DFT results

When an O atom (bonded to 2 In and 1 Zn; 2.69 Å from the defect) at an O vacancy holding two H (charge 0; as two H on metals; the missing O was bonded to 1 In and 2 Zn; nearest metals Zn at 2.0 Å, In at 2.1 Å, Zn at 2.3 Å, In at 3.4 Å and In at 3.4 Å) in amorphous In-Zn oxide (In:Zn = 2:1) is calculated with r2SCAN (remark: not checked against measurements; a learned potential made the glass; with the core hole its sign may differ), the initial-state O 1s binding energy relative to the average for oxygen in the defect-free film is -0.51 eV and the O 1s binding energy shift in the initial-state approximation, relative to the same atom without the defect is -0.12 eV. When the etch step (*Si)2SnCl2 + Cl(g) → (*Si)SnCl3 + *Si• (Cl• breaking the Sn-Si back bond, from the Sn side; once the site has reacted with 1 Cl2; Sn in place of the reacting Si atom) on Si(100)(2×1)-Cl, one Cl atop each dimer atom (1.18 nm² cell) is calculated with r2SCAN+rVV10 (remark: this method missed its lab check on barriers; a structure isn't fully relaxed; includes the strain of a crowded layer; its electronic state is in doubt; semilocal DFT tends to lower or remove radicals' barriers; without the halogen atom's spin-orbit coupling), the energy of the TS referenced to the separated reactants is -0.40 eV. We ran PBEsol on the band of the antisymmetric C-H stretch of CH2 bonded to C and Ir (one mode per cell) at the reacting site after the step Ru(EtCp)2 → C14H17Ru* + H* (Ru(EtCp)2 dissociates at a C-H bond of an ethyl's CH3) on O/Ir(111) at θ = 1/4 ML, fcc hollow sites, (2×2) (1.0 nm² cell) (remark: not checked against measurements; the product may have lower forms) and found that its IR intensity per cell with the field normal to the surface is 0.9 km/mol. When P on In's site next to Se on P's site in zinc-blende InP (F-43m) (charge +1, C3v symmetry, local vibrational mode: the 2nd highest of 5) is calculated with r2SCAN (remark: may lie within the host's longitudinal optical band), the harmonic wavenumber ν̃ is 359 cm⁻¹ and the harmonic mode frequency ω (64-site supercell, Brillouin zone sampled at one point) is 362 cm⁻¹. We ran r2SCAN on a dangling-bond center on nitrogen bonded to two silicon atoms in the interfacial region of SiO2 on Si3N4 (2.8 Å into the amorphous Si3N4 from interface 2, total charge 0, reaction: N-H → bare N + H on a nearby anion) (remark: one path at one site in one model; not checked against measurements) and found that its forward barrier height is 1.51 eV, its activation energy for the reverse reaction, Ea,r is 0.06 eV and its reaction energy is 1.45 eV. We ran r2SCAN on hexagonal wurtzite-phase CdSe, space group P6₃mc (No. 186), with I on 6.25% of the Se sites (1.1×10^21 cm^-3) (periodic array of neutral dopants, at the undoped r2SCAN+rVV10 lattice, no spin-orbit coupling) (remark: not checked against measurements) and found that its electron–dopant scattering potential (rms matrix element × cell volume) for states 0.45 Å⁻¹ apart and 0.98 eV from the band edge is 9 eV Å³. When a free-standing (001) film of 6 cation layers cut from polar orthorhombic (Pca21) Hf0.5Zr0.5O2 (polar axis c, Hf and Zr in alternate planes, 1×2 cell, with 2 × (OH⁻ added on the positive face and H⁺ added on the negative face) per 53 Å² cell) is calculated with r2SCAN+rVV10 (remark: not checked against measurements; rough, as the bare film leaves this phase), the reaction energy ΔE per +/− charge pair deposited on the surfaces of the adsorbate-free slab, with H2O as reactant (negative if downhill) is -1.301 eV. When a single Ti adatom on bare β-Si3N4(0001) (including any reaction with the surface) is calculated with r2SCAN+rVV10 (remark: this method missed its lab check; it reacts with the surface, and a lower structure may well be missing; the surface is metastable, as it has a lower form), the energy released on adsorbing a free atom from vacuum (positive if exothermic) is 7.18 eV. We ran ωB97M-V/C-PCM//B3LYP-D4 on the Si–Si bond-breaking reaction between HF2⁻ and SiF3-Si(SiH3)(GeH3)2, a cluster model for SiGe, in water (3 further explicit waters, etchant at 1 mol/L, associative path) (remark: this method missed its lab check) and found that its TS4 free energy relative to the separate reactants at 25 °C (Si-O forms, H transfer) is 25.1 kJ mol⁻¹, its Gibbs energy of the fourth intermediate relative to the separated reactants, with the bond broken and a new group on the center, 25 °C is 24.8 kJ mol⁻¹, its TS5 Gibbs energy minus the sum of the isolated reactant Gibbs energies (2 H transfers, T = 25 °C) is 26.5 kJ mol⁻¹ and its ΔGPC relative to isolated reactants (T = 25 °C) is -130.9 kJ mol⁻¹. We ran HSE06-D3(BJ)//r2SCAN+rVV10 on the etch reaction InF3(s) + CH3SH(g) → InF2(SCH3)(g) + HF(g) of bulk InF3 (R-3c) (remark: only r2SCAN+rVV10 has a lab check's verdict) and found that its total reaction energy per atom removed is 2.73 eV. We ran LDA on polar orthorhombic (Pca21) Hf0.5Zr0.5O2 ((011) film at +2% biaxial strain, one quasi-random Hf16Zr16O64 cell, uniform polarization reversal with oxygen crossing the cation planes, through Pbcm) (remark: not checked against measurements) and found that its ferroelectric switching energy barrier is 145.9 meV per formula unit and its c-axis spontaneous polarization, half the polarization change on switching is 68.9 μC/cm². We ran r2SCAN+rVV10 on the reaction Sr-O + H2 → Sr-H + H-O of one molecule with one Sr-O bond in amorphous SrTiO3 (at one 2.47 Å bond picked for a low product, with the attacked Sr bonded to 8 O, and the leaving O to 1 Ti and 2 Sr at angles of 102° and 117° to the bond) (remark: this method missed its lab check on reaction energies; a learned potential made the glass; other bonds change too; the search is unsure in glasses with a metal; reducing the cations instead may be far more favourable; the attacked bond doesn't fully break) and found that its overall reaction energy from the free gas molecule and guest-free glass to the product (negative if downhill) is 0.08 eV. When an unsupported (100) film with a thickness of 0.5 nm, made of Al2Au (Fm-3m, no. 225) (3 atomic layers, both faces Al-terminated) is calculated with r2SCAN, the relaxed interlayer distance between layers 1 and 2 from the top is 1.515 Å and the relaxed interlayer distance between layers 2 and 3 from the top is 1.515 Å. We ran LC-ωPBE-D3(BJ)/SMD//B3LYP-D4 on the aqueous cleavage of the Si-O bond of Si(OH)3-OGe(OH)3 (a cluster model of SiGe's oxide) by F⁻ with NH4⁺ (3 further explicit waters, etchant at 1 mol/L, its parts already together, associative path) (remark: this method missed its lab check) and found that its Gibbs free energy of association of the separated reactants into the reactant complex at 25 °C is 5.0 kJ mol⁻¹, its free energy of the Si–F bond-forming transition state TS1 relative to the isolated reactants at 25 °C is 38.7 kJ mol⁻¹, its G(adduct intermediate) − G(separated reactants) at 25 °C is 12.4 kJ mol⁻¹, its G_rel(TS2) at 25 °C (Si–O bond rupture, isolated reactants = 0) is 48.3 kJ mol⁻¹ and its ΔGPC relative to isolated reactants (T = 25 °C) is 19.8 kJ mol⁻¹. We ran r2SCAN+rVV10 on a freestanding ZrO2 membrane with (100) faces and 6 cation layers, derived from the polar oIII polymorph (Pca2_1) (polar axis c, 1×2 cell, bare, doped with 2 Sm for Zr and 1 O vacancy per 51 Å² cell, dopants in the outermost cation layer) (remark: not checked against measurements; the doped film is only metastable; the k-mesh can miss a band edge; 4f levels left out) and found that its ionization energy of the surface near the dopants is 6.18 eV, its energy from the valence band maximum to the vacuum level at the far face is 7.58 eV, its electron affinity (EA) at the face closest to the dopants is 2.16 eV, its far-side electron affinity is 3.57 eV and its calculated energy gap (counting any surface states) is 4.01 eV. When Ni at an interstitial site in AlInP2 (P-4m2, no. 115) is calculated with r2SCAN with HSE06 band edges (remark: a lower state may be missing), the ZPL of the conduction-band-to-defect transition (initial charge state +1) is 1.57 eV, the reorganization energy for electron capture by the q = +1 defect is 0.17 eV, the avg. phonon energy (e⁻ capture at q = +1) is 34 meV, the lower limit of the Huang-Rhys parameter for electron capture at q = +1 is 4.9, the classical CC-diagram barrier to nonradiative electron trapping by a defect of charge +1 is 2.95 eV and the emission FWHM at 300 K for electron capture in charge state +1 is 0.23 eV. When the reaction Si-O + H2 → Si-H + H-O of one molecule with one Si-O bond in Si30B8O72 model of borosilicate glass with four B for every 15 Si (at one 1.62 Å bond picked as typical, with the attacked Si bonded to 4 O, and the leaving O to 2 Si at an angle of 136° to the bond) is calculated with PBE0-D3(BJ) on r2SCAN+rVV10 geometries (remark: the glass is a bond-switching model), the calculated E_LUMO − E_HOMO at Γ for the starting cell without the molecule is 8.25 eV, the calculated Eg(Γ) of the cell in the reactant complex is 8.26 eV, the calculated band gap Eg at Γ for the transition structure is 7.24 eV and the calculated band gap Eg of the simulation cell (Γ point, product) is 8.19 eV. When an O atom (bonded to 1 In, 1 Ga and 2 Zn; 2.99 Å from the defect) at an O vacancy with one H 3.0 Å away (charge -1; as H on metal; the missing O was bonded to 2 Ga and 1 Zn; the metals nearest to the vacant site are Zn at 1.8 Å, In at 2.0 Å, In at 2.5 Å, Ga at 3.3 Å and Ga at 3.5 Å) in a-InGaZnO (In:Ga:Zn = 2:3:1) is calculated with HSE06 on r2SCAN geometries (remark: such values missed their lab check; a learned potential made the glass; metals trap two of the electrons, and in HSE06 such forms are almost never as stable as charge +1; includes a lasting rearrangement of the glass; the sign means little, as η is near 1), the NQCC C_Q for ¹⁷O is -2.73 MHz. When the dissociation of Si2H6* into SiH3SiH2* and H* on the Si-terminated C54 TiSi2(111) surface precovered with 5.9 I atoms/nm² (1.36 nm² cell) is calculated with r2SCAN+rVV10//rev-vdW-DF2 (remark: the same calculation in rev-vdW-DF2 missed its lab check on clean surfaces' barriers; the layer has a lower arrangement that the search missed; the surface itself rearranges; the layer rearranges into a higher form than its reference, and a lower one may exist; it binds differently on the clean surface), the transition-state destabilization relative to the clean surface, both energies referenced to the gas (positive = less stable) is 0.87 eV. When a single Nb adatom at a close-packed step of Pt(100) is calculated with transition-state theory on r2SCAN+rVV10 (remark: this method missed its lab check on barriers; the adatom is metastable, as it's lower once it enters or rearranges the surface), the step-edge diffusion hop rate per path along the lower side of the step at 25 °C is 1e-05 s⁻¹, the step-edge diffusion hop rate per path along the lower side of the step at 100 °C is 0.036 s⁻¹, the step-edge diffusion hop rate per path along the lower side of the step at 250 °C is 400 s⁻¹ and the step-edge diffusion hop rate per path along the lower side of the step at 400 °C is 71000 s⁻¹. When BP (F-43m) with Be on 1.56% of the B sites (6.7×10²⁰ cm⁻³) (periodic array of neutral dopants, at the undoped r2SCAN lattice, no spin-orbit coupling) is calculated with TASK on r2SCAN geometries (remark: not checked against measurements), the distance of the Fermi level below the top of the valence band when as many holes are added to the undoped host's rigid bands is 0.260 eV and the density of states at the Fermi energy for a rigid-band model of the pristine host with equal hole density is 4e+21 per eV per cm³. We ran r2SCAN+rVV10 on the etch step (*CH2)2(*O)SiF + HF(g) + H2O(g) → (*CH2)2SiF2 + *OH + H2O(g) (HF breaking the Si-O back bond, with H2O as the proton's relay; CH2 in place of two of the site's O neighbours) on (101)-oriented α-cristobalite SiO2 with 4.9 single surface silanol groups per square nanometer (1.63 nm² cell) (remark: not checked against measurements; a better way to the gas may need less) and found that its desorption energy E_des of the volatile product is 0.70 eV. We ran r2SCAN+rVV10 on the monoclinic P21/c phase of ZrO2 with 3.12 cat.% Sr, a compensating O-vacancy site fraction of 1.56% and an uncompensated one of 3.12% (stress-free, one quasi-random Zr31SrO61 cell) and found that its average effective coordination number of Sr is 5.1, its average first-shell bond length of Sr is 2.450 Å, its average effective coordination number of Zr is 6.4, its average first-shell bond length of Zr is 2.138 Å, its average effective coordination number of O is 3.4 and its average first-shell bond length of O is 2.140 Å. We ran rev-vdW-DF2 on a bilayer of HfSSe (S-Hf-Se from the bottom) on GaSe midway between AbbA BcA and AbbA CaB stacking (sites lettered from the bottom, anions in capitals, strained to a common lattice) (remark: not checked against measurements) and found that its electrostatic potential offset between vacuum plateaus (top minus bottom) is -59.0 mV.